Formula	Symmetry	Functional	Transverse speed of sound in a polycrystal [km/s]	Elastic Debye temperature [K]
GeB2ZrS3O3	P1, triclinic	PBEsol	2.303	297.8
ScInNb2O8	P2, monoclinic	PET-OMAD-S (machine-learned potential)	3.337	489.6
La2AlPb	Amm2, orthorhombic	HSE06	2.153	225.3
ZrTi5O3	P31m, trigonal	SevenNet-0 (machine-learned potential)	3.537	504.9